Within r2SCAN, CaLaPdZn (space group Amm2) is found to have a D(E$_F$) of 0.75 per eV per atom.